According to RPBE//r2SCAN+rVV10, the reaction C5H4N* + H2 → pyridine + H* at a full inhibitor layer of pyridine (bound by pyridine → C5H4N* + ½ H2; 4.2 per nm²) on clean Pt(111) surface (supercell area of 1.67 nm²) (remark: r2SCAN+rVV10 missed its lab check on layers' densities and losses) has a gaseous product desorption energy of -0.63 eV.
At the r2SCAN+rVV10 level, the reaction Ru(EtCp)(C7H8)* + H2 → RuH(C7H8)* + EtCpH on wurtzite CoO(0001) with 5.7 bridging OH per nm² (a model of cobalt's native oxide), carrying the product of Ru(EtCp)2 → C14H17Ru* + H* (by C-H scission, and then H2O leaves to the gas, taking the surface's OH with it) (supercell area of 1.40 nm²) (remark: other bonds change too; the precursor's own reaction is doubtful) shows a length of the new Ru-H bond in the product of 1.79 Å.
At the rev-vdW-DF2//r2SCAN+rVV10 level, (cyclopentadienyl)tris(dimethylamido)hafnium adsorbed on a full inhibitor layer of (dimethylamino)dimethyl(octyl)silane (bound by SiMe2(nOct)(NMe2) + H* → SiC10H23* + C2H7N; 2.8 per nm²) on a-SiO2 slab with 4.1 surface OH per nm² (supercell area of 1.45 nm²) (remark: not checked against measurements; one patch of a glass that a learned potential made; the slab has a lower form) shows a ΔE_ads for the molecularly adsorbed state (negative = stable) of -0.99 eV.
At the transition-state theory on rev-vdW-DF2//r2SCAN+rVV10 level, the reaction O-H* + Hf(NMe2)4 → O-Hf(NMe2)3* + HNMe2 (Hf(NMe2)4 = tetrakis(dimethylamido)hafnium) at a full inhibitor layer of FC6H4NH2 (bound by FC6H4NH2 + OH* → C6H5NF* + H2O; 3.3 per nm²) on a-HfO2 slab with 6.7 surface OH per nm² (surface cell area 1.19 nm², p = 10 Pa) (remark: not checked against measurements; a surface atom is drawn up, over an unknown barrier; from a constrained structure, not a true saddle; one patch of a glass that a learned potential made; the inhibitors move aside, over an unknown barrier; with estimated vibrations) shows a log10 of the net turnover frequency in s⁻¹ at 150 °C, neglecting competing reactions of -13.2, a log10 of the net turnover frequency in s⁻¹ at 250 °C, neglecting competing reactions of -11.7 and a log10 of the net turnover frequency in s⁻¹ at 350 °C, neglecting competing reactions of -10.7.
According to rev-vdW-DF2//r2SCAN+rVV10, a full inhibitor layer of diethyl disulfide (bound by Et2S2 → 2 C2H5S*) on clean Cu(111) surface (1.48 nm² surface unit cell, packing density 2.7 molecules/nm²) (remark: r2SCAN+rVV10 missed its lab check on layers' densities and losses) has an average reaction energy per molecule of -2.33 eV.
At the transition-state theory on r2SCAN+rVV10 level, the reaction MoCl5 → MoCl4* + Cl* on Mo(110)-(2×1)-O (0.5 ML, threefold hollow sites) (surface cell area 1.12 nm², p = 10 Pa) (remark: this method missed its lab check on sticking probabilities; a higher saddle may lie on the way; an upper limit; includes a rearrangement of the surface; no saddle was found; the adsorbed molecule has a nearly broken bond) shows a log10 of the net turnover frequency in s⁻¹ at 150 °C, neglecting competing reactions of 4.2, a log10 of the net turnover frequency in s⁻¹ at 250 °C, neglecting competing reactions of 4.1, a log10 of the net turnover frequency in s⁻¹ at 350 °C, neglecting competing reactions of 4.1 and a log10 of the net turnover frequency in s⁻¹ at 450 °C, neglecting competing reactions of 4.1.
According to rev-vdW-DF2//r2SCAN+rVV10, the reaction Ge-H* + SiHCl3 → Ge-SiHCl2* + HCl on H-passivated Ge(100)-2×1 with each dimer atom bonded to one H (supercell area of 1.28 nm²) (remark: not checked against measurements) has a final-state energy with products adsorbed, relative to reactants at infinite separation of 0.19 eV, an E(separated products) − E(separated reactants) of 0.36 eV and a gaseous product desorption energy of 0.18 eV.
According to transition-state theory on r2SCAN+rVV10 (no better than guessing on published processes), the initial uptake of (cyclopentadienyl)trimethoxohafnium with no inhibitor on clean Cu(111) vs. amorphous HfO2 with 6.7 OH/nm² (at 10 Pa precursor) (remark: this method missed its lab check on sticking probabilities; first steps on ideal surfaces, not a film's selectivity; one patch of a glass that a learned potential made; the limits are for a further step that takes 1 s or no time; this approach missed its lab check on selectivity; uptake on HfO2 may be too high) has a lower limit of log10 of the uptake-rate ratio Cu(111)/HfO2 at 250 °C of -2.5 and a lower limit of log10 of the uptake-rate ratio Cu(111)/HfO2 at 350 °C of -4.4.
At the RPBE//r2SCAN+rVV10 level, H2 adsorbed on disordered RuO2 layer on Ru(0001), with 3.8 OH per nm² (a model of ruthenium's native oxide), carrying the product of O-H* + Mo(NMe2)4 → O-Mo(NMe2)3* + HNMe2 (supercell area of 1.57 nm²) (remark: not checked against measurements; its electronic state is in doubt; one patch of a glass that a learned potential made; the precursor's own reaction is doubtful) shows a ΔE_ads for the molecularly adsorbed state (negative = stable) of -0.03 eV.
According to transition-state theory on rev-vdW-DF2//r2SCAN+rVV10, the reaction [C4H9S]* + SiH(NMe2)3 → NMe2* + [C4H9S]SiH(NMe2)2 (SiH(NMe2)3 = tris(dimethylamino)silane) at a full inhibitor layer of butanethiol (bound by BuSH → C4H9S* + ½ H2; 5.7 per nm²), less one molecule per cell, on clean Ru(0001) surface (surface cell area 1.57 nm², p = 10 Pa) (remark: not checked against measurements; from a constrained structure, not a true saddle; the final products' energy is unknown; with estimated vibrations) has a log10 of the net turnover frequency in s⁻¹ at 150 °C, neglecting competing reactions of -54.7, a log10 of the net turnover frequency in s⁻¹ at 250 °C, neglecting competing reactions of -45.0 and a log10 of the net turnover frequency in s⁻¹ at 350 °C, neglecting competing reactions of -38.4.
According to transition-state theory on r2SCAN+rVV10, the reaction O-H* + MoCl5 → O-MoCl4* + HCl at a full inhibitor layer of aniline (bound by aniline + OH* → C6H6N* + H2O; 3.3 per nm²), less one molecule per cell, on hydroxylated hexagonal La2O3(0001) (10.0 OH/nm²) (surface cell area 1.20 nm², p = 10 Pa) (remark: not checked against measurements; from a constrained structure, not a true saddle; other bonds change too; the adsorbed precursor is ionized, so this holds only at about one per cell; the slab has a lower form; the surface has many forms, and lower ones may exist; the true top may be higher; with estimated vibrations) has a log10 of the net turnover frequency in s⁻¹ at 250 °C, neglecting competing reactions of 4.1, a log10 of the net turnover frequency in s⁻¹ at 400 °C, neglecting competing reactions of 4.1 and a log10 of the net turnover frequency in s⁻¹ at 550 °C, neglecting competing reactions of 4.0.
According to HSE06-D3(BJ)//r2SCAN+rVV10, the reaction O-H* + MoCl5 → O-MoCl4* + HCl at a full inhibitor layer of benzoic acid (bound by PhCOOH + OH* → C7H5O2* + H2O; 4.5 per nm²), less one molecule per cell, on a-Al2O3 slab with 7.2 surface OH per nm² (supercell area of 1.11 nm²) (remark: not checked against measurements; an unconfirmed saddle; one patch of a glass that a learned potential made; other bonds change too; the slab has a lower form) has an apparent activation energy relative to the separated reactants of -0.08 eV, an ETS − EIS, with the adsorbed state as initial state (IS) of 0.81 eV and a transition-state energy difference between the inhibited and uninhibited surfaces (inhibited − uninhibited, each at its best site) of 1.37 eV.